[LAK on r²SCAN geometries] amorphous InGaZnO4 cooled from the melt at 3 K/ps, O atom (bonded to 1 In and 3 Zn; 2.92 Å from the defect) at an O vacancy holding one H (charge -1; as H on metal; the missing O was bonded to 3 In; nearest metals In at 1.9 Å, In at 1.9 Å, In at 2.0 Å, Zn at 2.9 Å and Ga at 3.5 Å) (remark: such values missed their lab check; a learned potential made the glass; metals trap two of the electrons, and in HSE06 such forms are almost never as stable as charge +1; includes a lasting rearrangement of the glass): nuclear quadrupole coupling constant C_Q of ¹⁷O = -2.12 MHz
[PBE0-D3(BJ)/SMD//B3LYP-D4] aqueous cleavage of the Ga-N bond of [Ga(OH)3-NH2]⁻ (a cluster model of GaN in an alkali) by water, 3 extra explicit H2O, pure water, hydrolysis reaction (remark: this method missed its lab check; includes the metal's uptake of water; the metal may hold too few waters): G_rel of the reactant complex (RC) at 25 °C, with the infinitely separated reactants set to zero = -31.4 kJ/mol, G(TS) − ΣG(isolated reactants) for Ga–N bond cleavage at 25 °C = -27.4 kJ/mol, product-complex free energy at 25 °C, referenced to the free reactants = -44.9 kJ/mol
[harmonic transition-state theory on rev-vdW-DF2] NH3* → NH2* + H* on Ir(111) precovered with 13.6 F/nm², in-plane cell area 1.03 nm² (remark: this method missed its lab check on clean surfaces' barriers; any barrier to entering the layer is left out): decadic logarithm of the reactive sticking coefficient at 300 °C in the absence of blocking by the layer = 0.0
[r²SCAN+rVV10] (001) superlattice composed of the perovskites SrTiO3 and LaAlO3, 2/2 cation-layer repeat, stress σ = 0, SG P4bm, axes apc ≤ bpc (remark: not checked against measurements; omits the quantum motion that keeps real SrTiO3 non-polar): mean Ti polar displacement ⟨ua⟩ = 0.000 Å, avg. Ti polar shift ∥ b = 0.000 Å, avg. Ti polar shift ∥ c = 0.089 Å, ionic polarisation using formal charges = 4.4 μC/cm²
[r²SCAN-D4//PBE0-D3(BJ)] gas-phase reaction [La(SMe)3]2 → 2 La(SMe)3 (remark: not checked against measurements): 298 K dissociation enthalpy = 254.3 kJ/mol
[GGA-PBEsol] vacancy-compensated, anion-doped Pca2₁ ZrO2 with N on 3.12% of anion sites and 1.56% of O sites empty, film orientation: (111), biaxial strain: +2%, cell: Zr32O61N2, single domain, long axis: 1, polarization direction (fluorite reference): 3 (remark: not checked against measurements): out-of-plane d33,f of a substrate-clamped film = 0.37 pm/V
[a collision-limit estimate on CCSD(T)//PBE0-D3(BJ)] gas-phase reaction VF → V + F (remark: not checked against measurements; a ground state's spin is unsure; a large T1 diagnostic; the program warned about an electronic state): upper limit of log10 k∞ (k∞ in s⁻¹) at 200 °C = -43.3, upper limit of log10 k∞ (k∞ in s⁻¹) at 300 °C = -33.1, upper limit of log10 k∞ (k∞ in s⁻¹) at 400 °C = -25.9
[ωB97X-D3(BJ)] protonolysis reaction SiCl4(g) + CH3OH(g) → SiCl3OCH3(g) + HCl(g): r(Si–O) for the bond formed in the first product = 1.61 Å, Mayer bond order of the new Si-O bond in the first product = 1.29, q_Hirshfeld(Si) in product 1 = 0.40 e, length of the newly formed H–Cl bond in the second product = 1.28 Å, H–Cl Mayer bond order in the second product (new bond) = 0.99